First-principles data

optB88-vdW predicts that monoclinic Ge4Bi3SbTe10 (Pm, #6) (remark: doubtful: it includes the strain energy of another functional's geometry) has an energy of mixing from Ge2Sb2Te5 and Ge2Bi2Te5 in the Cm structure of 1.317 meV/atom.
DFT-HSE06 gives monoclinic Ge2BiSbTe5 (Cm, #8) (remark: doubtful: it includes the strain energy of another functional's geometry) an energy of mixing from Ge2Sb2Te5 and Ge2Bi2Te5 in the Cm structure of 1.182 meV/atom.